{"compound": "Mg₃Pd₂Ag₃", "space_group": "#189", "method": "DFT (r2SCAN)", "cell length a [Å]": 7.278, "lattice parameter c [Å]": 2.993, "mass density [g/cm^3]": 7.371, "mean NN distance [Å]": 2.748, "smallest interatomic separation [Å]": 2.668}
{"compound": "hexagonal InGaO₃", "system": "Na-for-In substitution, 1 in 6", "method": "DFT-PBEsol", "cell length a [Å]": 3.340, "lattice parameter c [Å]": 12.05, "average distance from the dopant site to its 6 nearest neighbors [Å]": 2.366, "volumetric strain based on volume per atom [%]": 0.777}
{"compound": "cubic Laves phase ZrNi₂", "method": "DFT (r2SCAN)", "cell length a [Å]": 6.915, "mass density [g/cm^3]": 8.381, "mean NN distance [Å]": 2.586, "average bond length from Ni to its 6 closest atoms [Å]": 2.445, "measured": "a = 6.925 Å (MgCu2 type (C15))"}
{"compound": "TaTe₄I", "space_group": "#2", "system": "P-for-Te substitution (site 3 of 4), 6.25% P", "method": "r²SCAN+D3(BJ)", "cell length a [Å]": 6.802, "b-axis length [Å]": 8.637, "lattice parameter c [Å]": 7.676, "average distance from the dopant site to its 4 nearest neighbors [Å]": 2.684, "volumetric strain based on volume per atom [%]": -1.245}
{"compound": "TaWS₄", "space_group": "#59", "method": "r²SCAN+D3(BJ)", "cell length a [Å]": 3.250, "b-axis length [Å]": 12.23, "lattice parameter c [Å]": 5.640, "mass density [g/cm^3]": 7.302, "mean NN distance [Å]": 2.419, "mean interlayer spacing ⟨d⟩ [Å]": 6.117}
{"compound": "Mg₂Au₄AgZn", "space_group": "#123", "method": "DFT (r2SCAN)", "cell length a [Å]": 4.402, "lattice parameter c [Å]": 6.984}
{"compound": "Hf₄GaSnN₂", "space_group": "#187", "system": "Ta-for-Hf substitution (site 2 of 2), 1 in 16", "method": "DFT (r2SCAN)", "cell length a [Å]": 3.217, "lattice parameter c [Å]": 14.16, "volumetric strain based on volume per atom [%]": -0.667}
{"compound": "ZnGa2SiAs4", "space_group": "I-42m", "system": "Ge substituting for Ga, 1 in 10", "method": "DFT (r2SCAN)", "cell length a [Å]": 5.653, "lattice parameter c [Å]": 11.16, "average distance from the dopant site to its 4 nearest neighbors [Å]": 2.506, "volumetric strain based on volume per atom [%]": 0.888}
{"compound": "GaS", "space_group": "#166", "system": "Cu-for-Ga substitution, 1 in 14", "method": "r²SCAN+D3(BJ)", "cell length a [Å]": 3.614, "lattice parameter c [Å]": 22.72, "average distance from the dopant site to its 4 nearest neighbors [Å]": 2.271, "volumetric strain based on volume per atom [%]": -0.781}
{"compound": "K₂SrThSe₄", "space_group": "#10", "method": "hybrid DFT (HSE06)", "cell length a [Å]": 7.666, "b-axis length [Å]": 4.413, "lattice parameter c [Å]": 8.048}
{"compound": "AlB₄P₃As₂", "space_group": "#160", "system": "O-for-P substitution (site 1 of 3), 1 in 12", "method": "DFT (r2SCAN)", "cell length a [Å]": 3.409, "lattice parameter c [Å]": 42.45, "average distance from the dopant site to its 4 nearest neighbors [Å]": 2.174, "volumetric strain based on volume per atom [%]": 0.096}
{"compound": "Sr₄CaCdN₂Bi₂", "space_group": "#123", "method": "DFT-PBEsol", "cell length a [Å]": 5.252, "lattice parameter c [Å]": 9.221, "mass density [g/cm^3]": 6.196, "mean NN distance [Å]": 2.659, "average bond length from N to its 6 closest atoms [Å]": 2.520}
{"compound": "TaNbW2", "space_group": "F-43m", "system": "Zr substituting for Ta, 12.5% Zr", "method": "DFT (r2SCAN)", "cell length a [Å]": 6.458, "average distance from the dopant site to its 8 nearest neighbors [Å]": 2.824, "volumetric strain based on volume per atom [%]": 0.515}
{"compound": "Pd₃S₄", "space_group": "#227", "system": "Cl-for-S substitution, 1 in 32", "method": "DFT (r2SCAN)", "cell length a [Å]": 10.06, "average distance from the dopant site to its 4 nearest neighbors [Å]": 2.565, "volumetric strain based on volume per atom [%]": 0.454}
{"compound": "PH4I", "space_group": "P4/nmm", "method": "r²SCAN+D3(BJ)", "cell length a [Å]": 6.257, "lattice parameter c [Å]": 4.626, "measured": "a = 6.34, c = 4.62 Å (tetragonal)"}
{"compound": "SrBi2O6", "space_group": "P-31m", "system": "Nb substituting for Bi, 25% Nb", "method": "DFT (r2SCAN)", "cell length a [Å]": 5.535, "lattice parameter c [Å]": 5.331, "average distance from the dopant site to its 6 nearest neighbors [Å]": 2.006, "volumetric strain based on volume per atom [%]": -2.465}
{"compound": "LaZnSbS", "space_group": "#166", "system": "Hf-for-La substitution, 1 in 8", "method": "DFT (r2SCAN)", "cell length a [Å]": 4.588, "lattice parameter c [Å]": 34.67, "average distance from the dopant site to its 4 nearest neighbors [Å]": 2.498, "volumetric strain based on volume per atom [%]": -2.486}
{"compound": "Y3NiIn3Sn2", "space_group": "P-62m", "method": "DFT (r2SCAN)", "cell length a [Å]": 7.566, "lattice parameter c [Å]": 4.327, "mass density [g/cm^3]": 7.023, "mean NN distance [Å]": 2.869, "smallest interatomic separation [Å]": 2.779}
{"compound": "Nb₅Si₃", "space_group": "#193", "system": "Ge-for-Si substitution, 1 in 12", "method": "DFT (r2SCAN)", "cell length a [Å]": 7.548, "lattice parameter c [Å]": 5.268, "volumetric strain based on volume per atom [%]": 0.366}
{"compound": "MnN", "space_group": "#225", "system": "Br-for-N substitution, 1 in 16", "method": "DFT-PBEsol", "remark": "not the ground state", "cell length a [Å]": 4.126, "average distance from the dopant site to its 6 nearest neighbors [Å]": 2.325, "volumetric strain based on volume per atom [%]": 6.588}
{"compound": "Ca₅Ag₄Zn", "space_group": "#123", "method": "DFT (r2SCAN)", "cell length a [Å]": 3.696, "lattice parameter c [Å]": 18.22, "mass density [g/cm^3]": 4.652, "mean NN distance [Å]": 3.181, "smallest interatomic separation [Å]": 3.177}
{"compound": "Sr₂SnO₄", "space_group": "#64", "system": "Pb-for-Sr substitution, 1 in 8", "method": "hybrid DFT (HSE06)", "cell length a [Å]": 5.739, "b-axis length [Å]": 12.52, "lattice parameter c [Å]": 5.809, "average distance from the dopant site to its 8 nearest neighbors [Å]": 2.784, "volumetric strain based on volume per atom [%]": 0.628}
{"compound": "stannite-type Cu₂CdGeTe₄", "system": "Se-for-Cd substitution, 1 in 4", "method": "DFT (r2SCAN)", "remark": "doubtful: the k-mesh, or the interpolation on it, may be too coarse", "cell length a [Å]": 6.248, "lattice parameter c [Å]": 11.84}
{"compound": "YRuP", "space_group": "#189", "system": "Ni-for-Ru substitution, 1 in 9", "method": "DFT (r2SCAN)", "cell length a [Å]": 6.803, "lattice parameter c [Å]": 3.803, "average distance from the dopant site to its 12 nearest neighbors [Å]": 2.855, "volumetric strain based on volume per atom [%]": -0.308}